First-principles data

HfO3 in Cmcm, +1% biaxial strain in the (010) plane, other dimensions held | MS0 | electron effective mass 0.96 m_e
trigonal Hf5S2Se4Te4 in P3m1 | r²SCAN-L | calculated E_g 0.00 eV
KErO2 in R-3m, -0.8% uniaxial strain along [0001] | DFT-PBEsol (remark: doubtful: the run may have ended in a false, metastable or unconverged electronic or spin state) | DOS near E_F (about ±0.2 eV) 1.730 states/eV per atom | Fermi velocity averaged over the Fermi surface 0.265 10⁵ m/s | spin polarisation in the vicinity of the Fermi level -100 %
3R-MoSe2 in R3m, -1% uniaxial strain along [0001] | LAK | harmonic mean of the directional hole effective masses 0.904 m_e; vs observed: MoSe2 (phase not stated): hole mass = 0.75 m_e (monolayer, spin-resolved, heavier of two spin-split valence bands)
monoclinic ZnCd2O2Cl2 in C2/m | HSE06+BSE | n_BSE(589 nm) 2.194
tetragonal Pd15CoMn4 in P4/mmm, lattice fixed to that of Mn4CoNi15 | DFT-PBEsol | avg. NN distance r_NN 2.470 Å | mean bond length between the Pd site and its 12 nearest neighbours 2.474 Å
monoclinic AlWO4 in C2/m | r²SCAN-L | calculated smallest direct gap 1.353 eV
In2CS in I-42d | PBEsol+D3 | formation enthalpy 0.09 eV per atom
triclinic C10H8Br2F2N2Ni in P-1, at p = 0.5 GPa | rVV10 | average volume per atom 11.4 Å³/atom
trigonal Co3Mn2Si in P-3m1 | DFT-PBEsol | magnetic moment 1.50 μB/atom
tetragonal SnAu2Ni5 in I4/mmm | DFT-PBEsol | lowest zone-centre optic mode frequency (negative when imaginary) 92.22 cm⁻¹
triclinic C16H22Br6F2N2Si in P-1 | DFT (LDA) (remark: doubtful) | harmonic mean of the directional hole effective masses 4.797 m_e
orthorhombic Au3ZnMn2 in Cmmm | DFT-PBEsol | DOS near E_F (about ±0.4 eV) 0.530 states/eV per atom | largest local magnetic moment (spin contribution) 3.763 Bohr magnetons
trigonal MoW2Se4Te2 in P3m1, +1.5% equibiaxial strain in (0001), other strain components zero | TASK | harmonic mean of the directional hole effective masses 1.115 m_e
ε-titanium monoxide | DFT-HSE06 | DOS near E_F (about ±0.2 eV) 0.060 states/eV per atom
TaV3Co4Ge4 in Cm | MACE-MPA-0 (machine-learned potential) | v_t (polycrystal) 2.760 km s⁻¹ | Debye temperature from elastic constants 389.7 K
monoclinic Bi2MgO4 in C2/m, lattice fixed to that of CdBi2O4 | HISS | calculated E_g 3.16 eV
hexagonal PrMg6Ca in P-6m2 | DFT-HSE06 | calculated E_g 0.00 eV
tetragonal NpAsS in P4/nmm, (001) biaxial strain, ε = +1% | DFT (LDA) | magnetic moment 1.20 μB/atom
tetragonal Cu2BeSiTe4 in I-42m | DFT-r2SCAN | cell length a 5.811 Å | length of lattice vector c 11.90 Å | density 5.572 g/cm^3 | avg. NN distance r_NN 2.517 Å
TaV2Cr4Mo in Pmmm | MACE-MPA-0 (machine-learned potential) | formation enthalpy 0.02 eV per atom
trigonal InAlCo2 in P-3m1, lattice fixed to that of Rh2AlIn | DFT (LDA) | DOS near E_F (about ±0.4 eV) 0.903 states/eV per atom | spin polarisation in the vicinity of the Fermi level -9.23 % | largest local magnetic moment (spin contribution) 0.590 Bohr magnetons
Cs2Te3 in Cmc21, +1% uniaxial strain along [100] | DFT-r2SCAN | electron effective mass 0.42 m_e
tetragonal PdMoTi2 in P4/mmm | MACE-MPA-0 (machine-learned potential) | Voigt–Reuss–Hill shear modulus 52.92 GPa | Young's modulus E in the Hill approximation 142.5 GPa | elastic modulus C11 249.2 GPa | elastic modulus C12 110.5 GPa | elastic modulus C13 106.5 GPa | elastic modulus C33 243.8 GPa
cubic Ni7Nb in Fm-3m | DFT-PBEsol | formation enthalpy -0.09 eV per atom
rhombohedral Al4HgCaGe2 in R-3m | PET-OMat-S (machine-learned potential) | Voigt–Reuss–Hill shear modulus 22.67 GPa | Young's modulus E in the Hill approximation 59.53 GPa | elastic modulus C11 87.70 GPa | elastic modulus C12 37.36 GPa | elastic modulus C13 39.77 GPa | elastic modulus C33 70.45 GPa
hexagonal Au2Ni7 in P-62m | DFT-r2SCAN | DOS near E_F (about ±0.2 eV) 1.132 states/eV per atom | spin polarisation in the vicinity of the Fermi level -72.24 % | elastic modulus C11 140.1 GPa | elastic modulus C12 270.0 GPa | elastic modulus C13 114.6 GPa | elastic modulus C33 306.3 GPa
orthorhombic InAgCu7 in Imm2 | MACE-MPA-0 (machine-learned potential) (remark: without LO-TO splitting) | ω_max(Γ) 194 cm⁻¹
rhombohedral CoCaF6 in R-3m | DFT-PBEsol (remark: doubtful; without LO-TO splitting) | ω_max(Γ) 622 cm⁻¹
KrF3 in P21/c | HSE06+BSE | lowest direct exciton binding energy 4.161 eV | spectral position of the lowest-energy bright exciton 3.045 eV
monoclinic InBi2S4I in C2/m, (001) biaxial strain, ε = +1.5% | DFT-r2SCAN | strain-induced change in total energy 2.978 meV atom⁻¹ | average in-plane stress (σ_xx + σ_yy)/2 (tensile > 0) 1.164 GPa
orthorhombic Ag5Pd in Cmmm | DFT-PBEsol | formation enthalpy -0.04 eV per atom